Calculated properties

RPBE + defect scattering theory run on YSi [Cmcm], point defect V_Y (remark: not checked against measurements) finished: average residual resistivity per at.% over crystal directions, dilute limit = 54.5 μΩ cm per at.%
r²SCAN+rVV10 run on ZrCp(NMe2)3 adsorbed on bare CoSi2(111), ending in a Si-Co-Si trilayer, molecular adsorbate, areal density 0.91 nm⁻² (remark: not checked against measurements) finished: energy of adsorption, negative when adsorption is favorable = -2.76 eV
r²SCAN+rVV10 run on t-ZrO₂ (112) slab in vacuum (P42/nmc, 8 cation layers), Miller indices referred to a 3.6 × 3.6 × 5.2 Å cell, 1 HF adsorbed per 37 Å² surface cell on each side (remark: not checked against measurements; it may have no barrier to the lower form; only metastable) finished: magnitude of the in-plane relative cation–anion displacement in the middle of the slab = 0.028 Å, abs. OOP polar displacement, cations vs. anions, film center = 0.000 Å
ωB97M-V//ωB97X-D3(BJ) run on gas-phase OH elimination from SiCl₃(OH)⁻ yielding SiCl₃⁻ (remark: not checked against measurements) finished: dissociation energy at 0 K = 2.94 eV
r²SCAN-D4//ωB97X-D3(BJ) run on gas-phase dissociation SiMe(SiH3) → Si(SiH3) + CH3 (remark: not checked against measurements) finished: bond cleavage energy at 0 K = 2.82 eV
RPBE ΔSCF on r²SCAN+rVV10 geometries run on bare NiAl(110), surface Al atom (bonded to 6 Ni and 4 Al, and to C of the adsorbate; level with the adsorbate-free surface's top heavy atom) beside reacted CF (split into C (on Al and Ni) and F (on Al)), coverage 1.08 per nm² (remark: its lab check passed, but had no case like this; other products may be lower) finished: Al 2p3/2 binding energy shift relative to the substrate peak = 0.15 eV
transition-state theory on HSE06-D3(BJ)//r²SCAN+rVV10 with a ωB97M-V cluster correction run on α-cristobalite SiO₂(101) slab terminated with F at an areal density of 4.9 nm⁻², etch step (*O)3SiF + Cl(g) → (*O)2SiClF + *O• (Cl• breaking the Si-O back bond, from the Si side), 1.63 nm² slab model (remark: r2SCAN+rVV10 missed its lab check on barriers; a lower path may exist; semilocal DFT tends to lower or remove radicals' barriers; without the halogen atom's spin-orbit coupling) finished: log base 10 of the number of barrier crossings per second per open site from the gas at 25 °C and 1 Torr = -22.1, log base 10 of the number of barrier crossings per second per open site from the gas at 250 °C and 1 Torr = -10.7, log base 10 of the number of barrier crossings per second per open site from the gas at 600 °C and 1 Torr = -4.6
transition-state theory on rev-vdW-DF2//r²SCAN+rVV10 run on pristine W(110), reaction HfCl4 → HfCl3* + Cl* at a full inhibitor layer of acetic acid (bound by AcOH → C2H3O2* + ½ H2; 7.4 per nm²), 1.48 nm² periodic slab, gas held at 10 Pa (remark: not checked against measurements; from a constrained structure, not a true saddle; the inhibitors move aside, over an unknown barrier; the top may be a constrained point on the way into the layer; with estimated vibrations) finished: Arrhenius E_a of the reaction from the adsorbed state at 250 °C = 1.83 eV, base-10 logarithm of the unimolecular rate constant from the adsorbed state in s⁻¹ at 250 °C = -4.5, log10 of the reverse rate constant in s⁻¹ at 250 °C = 8.4, lg(r_f / s⁻¹) per site, reverse reaction excluded, T = 250 °C = -11.5
DFT (r2SCAN) run on HfZrO₄ [P1̄], point defect Bi_Zr, chemically ordered alloy finished: Q_Bader(Bi), q = +1 = 2.64 e, Q_Bader(Bi), q = -1 = 2.03 e
DFT (r2SCAN) run on an extra Mg atom in hydrogenated amorphous silicon carbide (SiC:H) with 42% H, charge 0, mean over cells' lowest sites (remark: not checked against measurements; the glass is a bond-switching model) finished: heat of solution relative to bulk Mg = 0.91 eV, solution energy relative to a free Mg atom = -0.80 eV
DFT-PBEsol run on As diffusion in fcc Cu (bulk) (remark: the same calculation in r2SCAN missed its lab check) finished: ΔE_sub of As relative to the most stable As state there = 0.00 eV, excess energy of the As_Cu–V_Cu defect complex over the most favorable As state there = 0.96 eV
ωB97M-V/SMD//B3LYP-D4 run on second intermediate in the aqueous oxidation of the Ge-Sn bond of GeF3-SnH3 (a cluster model of GeSn) by H2O2, 3 further explicit waters, etchant at 1 mol/L, multistep oxidation; at this point: adduct finished: Ge(central)–Sn(leaving) Wiberg index = 0.83, IAO charge on the central Ge atom = 1.33 e, leaving Sn atom charge (IAO) = 0.68 e, WBI of the newly formed Ge–O bond = 0.30
RPBE run on N at the asymmetric 52.2° grain boundary (3 -4 0)/(2 -11 10) (Σ75) in fcc Rh, lowest arrangement found, 3.69 solute atoms per nm² (remark: not checked against measurements; the solute changed the boundary's structure; a lower structure may exist) finished: mean segregation energy per solute atom from the most favorable site in bulk Rh, negative if bound = -1.19 eV
r²SCAN+rVV10 run on polar o-HfO₂ co-doped on the cation sublattice with In (6.25%) and Nb (6.25%), fully relaxed, single Hf₂₈In₂Nb₂O₆₄ SQS finished: volume per cation site = 33.10 Å3, average anion off-centring along the polar direction, relative to the fluorite sites = 0.286 Å
harmonic transition-state theory on optB88-vdW//rev-vdW-DF2 run on I–Si bond cleavage in adsorbed SiI on Mo(321), leaving I* and Si* (remark: the same calculation in rev-vdW-DF2 missed its lab check on barriers; the saddle is mainly another motion than the bond's breaking) finished: log10 of the rate constant of the forward reaction in s⁻¹ at 200 °C = 11.3, log10 of the rate constant of the forward reaction in s⁻¹ at 300 °C = 11.5, log10 of the rate constant of the forward reaction in s⁻¹ at 400 °C = 11.6, log10 of the reverse rate constant in s⁻¹ at 300 °C, per site at unit coverages = -7.5
transition-state theory on ωB97M-V//r²SCAN+rVV10 run on a-WO₃ surface (4.1 OH nm⁻²) representing the native oxide of tungsten, reaction [C4H12NSi]H* + Hf(NMe2)4 → [C4H12NSi]Hf(NMe2)3* + HNMe2 (Hf(NMe2)4 = tetrakis(dimethylamido)hafnium) at a full inhibitor layer of bis(dimethylamino)dimethylsilane (bound by SiMe2(NMe2)2 + 2 H* → SiC4H13N* + C2H7N; 2.0 per nm²), 1.46 nm² periodic slab, gas held at 10 Pa (remark: not checked against measurements; one patch of a glass that a learned potential made; other bonds change too; the reference layer relaxed to a lower form; with estimated vibrations) finished: −k_B d ln k_des/d(1/T) of the gaseous product at 250 °C = 0.93 eV, log10 of the desorption rate constant of the gaseous product in s⁻¹ at 250 °C = 8.2
HSE06 on r²SCAN geometries run on InGaZnO₄ in the amorphous phase, Zn atom (bonded to 5 O; 3.81 Å from the defect) at interstitial H (charge +1; as a hydroxyl; nearest metals Zn at 2.3 Å, Zn at 2.5 Å, In at 2.5 Å, In at 2.6 Å and In at 2.8 Å) (remark: such values missed their lab check; a learned potential made the glass) finished: electric quadrupole interaction constant C_Q(⁶⁷Zn) = -23.2 MHz
rev-vdW-DF2 run on the reaction TiCl3* → TiCl2* + Cl* on N/Ti-terminated TiN(100) (remark: this method missed its lab check) finished: activation energy (E_a) relative to the adsorbed reactant state = 0.90 eV
PBEsol ΔSCF on r²SCAN+rVV10 geometries run on hydroxylated (1̄11) surface of monoclinic HfO₂ with 2.3 terminal and 2.3 bridging OH groups per nm², C atom (in C4H13HfN2O; bonded to 3 H and N; one of 4 alike) of the adsorbed product of the step O-Hf(NMe2)3* + H2O → O-Hf(NMe2)2(OH)* + HNMe2 (earlier: Hf(NMe2)4 binds at O-H and loses NMe2 as HNMe2), adsorbed at a surface density of 0.76 × 10¹⁴ per cm² (remark: its lab check passed, but had no case like this; the product may have lower forms) finished: C 1s core-electron binding energy (CEBE) from the adsorbate-free substrate's vacuum level on a scale anchored to one measured line = 290.22 eV
ωB97M-V/SMD//B3LYP-D4 run on second transition state in the aqueous cleavage of the Si-O bond of Si(CH3)(OH)2-OSiH3 (a cluster model of a low-k organosilicate) by water (helped by H3PO4), 3 further explicit waters, etchant at 1 mol/L, associative path; at this point: Si-O breaks and 2 H transfers finished: Si(central)–O(leaving) Wiberg index = 0.40, IAO charge on the central Si atom = 1.77 e, leaving O atom charge (IAO) = -0.91 e
r²SCAN+rVV10 run on polar orthorhombic (Pca21) HfO2 with Zr on 25% of the cation sites, with the dopants filling adjacent cation planes in turn, normal to the polar phase's c axis, stress-free, Hf24Zr8O64 cell, single domain, axis 1 the long one and 3 along the polarization as counted from fluorite (remark: not checked against measurements) finished: piezoelectric tensor element e33 = -1.45 C/m2, piezoelectric tensor element e31 = -1.58 C/m2, piezoelectric tensor element e32 = -1.54 C/m2, piezoelectric tensor element e15 = -0.23 C/m2, piezoelectric tensor element e24 = 0.67 C/m2
RPBE//rev-vdW-DF2 run on reaction Ni(iPr-dad)2(g) + 4 SiH2Cl2(g) → NiSi2(s) + 4 CH3C(CH2)NH2(g) + 2 SiCl2(g) + 2 C2H4(g) + 4 HCl(g), iPr-dad: 1,4-diisopropyl-1,4-diazabutadiene (remark: this method missed its lab check, putting depositions too far uphill) finished: reaction energy (electronic) = 4.51 eV, Gibbs free energy of reaction at 200 °C and 1 bar partial pressure of each gas = -1.21 eV, Gibbs free energy of reaction at 300 °C and 1 bar partial pressure of each gas = -2.36 eV, Gibbs free energy of reaction at 400 °C and 1 bar partial pressure of each gas = -3.51 eV
rev-vdW-DF2 run on atomic Cl adsorbed on Ni/Si-terminated NiSi(111) precovered with 1.9 (Cp) per nm², lateral cell area: 1.54 nm² (remark: this method missed its lab check on clean surfaces) finished: E_ad (negative = bound) = -3.97 eV
CCSD(T)//ωB97X-D3(BJ) run on gaseous Mo(CO)(PF3), name: carbonyl(trifluorophosphine)molybdenum (remark: not checked against measurements; spin-contaminated) finished: first VDE of the corresponding monoanion = 1.94 eV